Computed values

[r2SCAN] Sc₃Ni₂In₃ (space group P6̄2m): ε2^inter(0.5 eV) = 52, ε2^inter(0.75 eV) = 44, ε2^inter(1 eV) = 48, ε2^inter(1.25 eV) = 28, ε2^inter(1.5 eV) = 23, ε2^inter(2 eV) = 17
[HSE06] C₁₄H₁₀N₄O₆S (space group P1̄): theoretical minimum vertical gap between the valence and conduction bands = 2.44 eV, theoretical band gap including spin-orbit coupling = 2.40 eV
[HSE06] PbAl₂S₄ (space group Cccm): theoretical minimum vertical gap between the valence and conduction bands = 3.48 eV, theoretical band gap including spin-orbit coupling = 2.88 eV, theoretical min. direct gap (incl. SOC) = 2.89 eV
[r2SCAN] Sr2Ir2InSi (space group P4mm): volume-specific absorption cross-section σ_abs/V of a small sphere in H₂O (400–700 nm) = 20 μm²/μm³, volume-specific absorption cross-section σ_abs/V of a small sphere in H₂O (700–1350 nm) = 4.7 μm²/μm³
[r2SCAN] Ca₅Au₄Bi (space group P4/mmm): wavelength of the dip in reflectivity = 420 nm, reflectivity at the dip = 35 %
[r2SCAN] Ba2ErBiO6 (space group C2/m): density-of-states mass of conduction electrons = 0.55 mₑ, NC (300 K) = 1e+19 cm⁻³, energy separation to the next conduction band = 2.81 eV, hole effective mass mh* = 2.5 mₑ, mdh* = 10 mₑ, effective density of states in the valence band at 300 K = 8e+20 cm⁻³
[r2SCAN] ScTiCoRh (space group P4mm): color coordinate L* = 74, CIELAB a* = 1, CIE b* = -2, C* = 3
[r2SCAN] NaRe2O2F6 (space group C2/m): volume-specific absorption cross-section σ_abs/V of a small sphere in H₂O (400–700 nm) = 39 μm²/μm³, volume-specific absorption cross-section σ_abs/V of a small sphere in H₂O (700–1350 nm) = 1.5 μm²/μm³
[r2SCAN] TaVPd (space group P4/nmm): ε2^inter(0.5 eV) = 26, ε2^inter(0.75 eV) = 34, ε2^inter(1 eV) = 31, ε2^inter(1.25 eV) = 32, ε2^inter(1.5 eV) = 34, ε2^inter(2 eV) = 29
[r2SCAN] Ni₆ZnGe (space group P6̄m2): net magnetization = 0.00 μB per atom
[r2SCAN+rVV10] C9H25NOPbSi2 (space group P-1): electron effective mass in a direction tilted 19 degrees from the perpendicular to the ab plane = 7.3 mₑ, effective mass of electrons (4° from the normal to the a–c plane) = 48 mₑ
[r2SCAN] LaPdAgSn₂ (space group P4/nmm): optical dielectric constant (real part, 633 nm) = -1.4, imaginary part of the dielectric constant at a wavelength of 633 nm = 16
[r2SCAN] ordered Ba₀.₇₅Ca₀.₂₅F₂ (space group I4/mmm): enthalpy of formation = -4.16 eV/atom
[r2SCAN+rVV10] La7C3I10 (space group P-1): lanthanum 5d density of states at the Fermi energy per eV per lanthanum atom = 0.45, lanthanum 4f density of states at the Fermi energy per eV per lanthanum atom = 0.054, carbon 2p density of states at the Fermi energy per eV per carbon atom = 0.006, iodine 5p density of states at the Fermi energy per eV per iodine atom = 0.038
[r2SCAN] V6ZnGa2 (space group P-1): vanadium 3d density of states at the Fermi energy per eV per vanadium atom = 0.68, zinc 3d density of states at the Fermi energy per eV per zinc atom = 0.020, gallium 4s density of states at the Fermi energy per eV per gallium atom = 0.014, gallium 4p density of states at the Fermi energy per eV per gallium atom = 0.12
[r2SCAN+rVV10] KTlCaCl₆ (space group P3̄1c): abs(CQ) for Cl = 24.3 MHz, maximum chlorine nuclear quadrupole resonance (NQR) frequency = 12.4 MHz